DFT results

According to r2SCAN+rVV10 on rescaled rev-vdW-DF2 geometries, substitutional Ag at the Ru site 1.3 Å below the Al-terminated RuAl(100) surface (remark: the same calculation in rev-vdW-DF2 missed its lab check on pure metals) has a substitutional energy of Ag at the Ru site (μ_Ag and μ_Ru from the pure solids) of 1.37 eV and a seg. energy (ref. like site at depth 4.3 Å, negative favors this site) of 0.84 eV.
At the r²SCAN level, a Ga atom (bonded to 5 O and 1 H; to 5 O without the defect; 1.83 Å from the defect) at interstitial H (charge -1; as H on metal; nearest metals Zn at 1.6 Å, Ga at 1.8 Å, Ga at 2.7 Å, In at 3.1 Å and Ga at 3.3 Å) in amorphous form of InGaZnO₄ (remark: not checked against measurements; a learned potential made the glass; usually not the lowest form at this charge; without the cell's charged background, about 0.2 eV higher per unit of positive charge; with the core hole its sign may differ) shows a Ga 1s binding energy shift in the initial-state approximation, relative to the Ga mean in the pristine film of 0.15 eV and a change in the atom's initial-state Ga 1s binding energy on introducing the defect of -0.32 eV.
At the collision theory for hard spheres 5 Å across level, the gas-phase oxidative addition Ru(C6H6) + SiH2Cl2 → RuH(SiHCl2)(C6H6) (remark: not checked against measurements; no saddle was found, and the real rate may be far lower; needs a change of spin, so may be far slower; may be far slower at low pressure) shows a base-10 logarithm of an upper bound to the singlet-path bimolecular rate constant in cm³ molecule⁻¹ s⁻¹ at 100 °C in the high-pressure limit of -9.6, a base-10 logarithm of an upper bound to the singlet-path bimolecular rate constant in cm³ molecule⁻¹ s⁻¹ at 200 °C in the high-pressure limit of -9.5, a base-10 logarithm of an upper bound to the singlet-path bimolecular rate constant in cm³ molecule⁻¹ s⁻¹ at 300 °C in the high-pressure limit of -9.5 and a base-10 logarithm of an upper bound to the singlet-path bimolecular rate constant in cm³ molecule⁻¹ s⁻¹ at 400 °C in the high-pressure limit of -9.4.
According to r2SCAN+rVV10, Co adatom on a free-standing 1T-TiS₂ monolayer containing a single top-layer S vacancy (relaxed adsorption geometry, approach from above, periodic sheet of 47 atoms) has a work function on the side with the atom of 5.60 eV.
According to r2SCAN on r2SCAN+rVV10 geometries, the reaction Si-C + NH3 → Si-NH2 + H-C of one molecule with one Si-C bond in hydrogenated amorphous SiCN with 21 atomic percent hydrogen (simulated as Si₄₆N₃₂C₂₆H₂₈) (Si–C 1.91 Å, one bond taken as typical, target Si linked to 2 N and 2 C, outgoing C linked to 4 Si at 98°/118°/137° to the bond) (remark: the same calculation in r2SCAN+rVV10 missed its lab check on reaction energies; the glass is a bond-switching model; other bonds change too; this glass's gap and easiest reactions may be those of defects) has an energy of the product minus that of the free molecule plus the empty glass of 1.11 eV.
At the r²SCAN level, polar orthorhombic (Pca21) Hf0.5Zr0.5O2 with Be on 6.25% of the cation sites and compensating vacancies on 3.12% of the O sites (stress-free, one quasi-random Hf15Zr15Be2O62 cell, single domain, axis 1 the long one and 3 along the polarization as counted from fluorite) (remark: not checked against measurements) shows a piezoelectric strain constant d33 of -0.2 pm/V, a piezoelectric strain constant d31 of -2.8 pm/V, a piezoelectric strain constant d32 of -1.7 pm/V, a piezoelectric strain constant d15 of -0.8 pm/V, a piezoelectric strain constant d24 of 10.2 pm/V and a d33,f (clamped film, along c) of -1.51 pm/V.
At the B3LYP-D4/C-PCM level, the first transition state for hydrolysis of the Si-O bond of the SiO₂ cluster model Si(OSiH₃)₂Cl-OSiH₃ in aqueous solution (3 further explicit waters, in pure water, associative path; at this point: Si-O forms) shows a length of the Si–O bond to the leaving group of 1.629 Å, a modulus of the imaginary frequency ωi of 134 cm-1, an internuclear distance of the nascent Si–O bond of 2.331 Å and an angle between the incoming and leaving groups at the reaction center of 81 °.
At the r²SCAN level, Te on O's site in monoclinic ZrO2 (P21/c) (on the O site with 3 Zr neighbours at a mean 2.09 Å, net spin 0 μB at charge 0 and 1 μB at charge -1) (remark: from an extrapolated curve; such values missed their lab check) shows a relaxation energy in charge state -1, from the equilibrium geometry of charge state 0 of 0.50 eV and a Huang–Rhys factor in charge state -1, starting from the geometry of charge state 0 of 11.
According to r²SCAN, B3-type AlN with cation-site occupancies of 25% Ca and 25% Zr (relaxed lattice parameters and positions (zero stress), one Al₂₄Ca₁₂Zr₁₂N₄₈ SQS, no configurational averaging) (remark: not checked against measurements) has an a-axis length of 4.739 Å.
At the harmonic transition-state theory on r2SCAN+rVV10//rev-vdW-DF2 level, CH₃CH* → CH₃C* + H* on the Si-terminated (101̄1) surface of hexagonal MoSi₂ (remark: the same calculation in rev-vdW-DF2 missed its lab check on barriers) shows a log10 of the forward rate constant in s⁻¹ at 200 °C of 4.4, a log10 of the forward rate constant in s⁻¹ at 300 °C of 5.9, a log10 of the forward rate constant in s⁻¹ at 400 °C of 7.0 and a log10 of the site-normalized backward rate constant in s⁻¹ at unit coverages, 300 °C of 6.3.
According to r2SCAN + Kubo-Greenwood on PBEsol geometries, a random distribution of interstitial oxygen in CoAl (Pm3̄m, #221) (N_defects/N_sites = 2.8/100, static ions, directional average) (remark: not checked against measurements; the extrapolation to zero broadening is over 20% unsure; the interstitials may not be on their most stable site; another site could change it twofold or more) has a residual resistivity ρ0 of 117 μΩ-cm and a residual electrical resistivity normalized by defect concentration of 41 μΩ cm per % of sites.
According to scalar-relativistic LDA, an isolated pair of neutral Bi atoms (lowest electronic state found, head-on collision, by centre-of-mass energy) (remark: not checked against measurements) has an apsis of the collision at 300 eV of 1.095 Å, an apsis of the collision at 1000 eV of 0.833 Å and an apsis of the collision at 3000 eV of 0.619 Å.
According to r²SCAN, an In atom (with a share of the trapped electrons; neighbours O at 2.10, 2.37 and 2.41 Å; nearest metal In at 3.01 Å; 1.69 Å from the defect) at an O vacancy (charge 0; the missing O was bonded to 3 In and 1 Zn; nearest metals In at 1.7 Å, In at 1.9 Å, Zn at 2.2 Å, In at 2.7 Å and In at 3.5 Å) in amorphous multicomponent oxide with In, Ga and Zn cations in a mole ratio of 5:1:3 (remark: a learned potential made the glass) has a defect-induced increase in the s-electron population of the atom's sphere of 0.24.
According to r2SCAN + spin-orbit coupling, Re₂SbO₆ (C2/c, #15) (crystal structure from r²SCAN, cell edges b, c, a in order of increasing length) has a ρ0λ from the directionally averaged conductivity in the constant-mean-free-path approximation of 31.0 ×10⁻¹⁶ Ω m².
According to PBEsol ΔSCF on r2SCAN geometries, the vacancy-Si pair (VN–SiN) in β-Si₃N₄ (charge +2, on the N site with 3 Si at 1.73 to 1.74 Å and the N site with 3 Si at 1.73 Å, atom: N with 4 Si at 1.86 to 1.92 Å, 1.9 Å from the defect) (remark: such values missed their lab check) has a N 1s BE shift referenced to the same crystallographic site in the pristine host of 2.25 eV and a N 1s core-level binding energy shift relative to the average over N sites in the perfect crystal of 1.96 eV.
According to r²SCAN, an O atom (bonded to 3 Ga; 3.10 Å from the defect) at an O vacancy (charge +2; the missing O was bonded to 1 In and 2 Ga; nearest metals Ga at 1.7 Å, Ga at 1.9 Å, In at 2.2 Å, In at 3.2 Å and Ga at 3.5 Å) in amorphous In-Ga-O with In:Ga = 1:2 (remark: not checked against measurements; a learned potential made the glass; without the cell's charged background, about 0.2 eV higher per unit of positive charge; with the core hole its sign may differ) has an O 1s binding energy shift in the initial-state approximation, relative to the O mean in the pristine film of 0.34 eV and a change in the atom's initial-state O 1s binding energy on introducing the defect of 0.07 eV.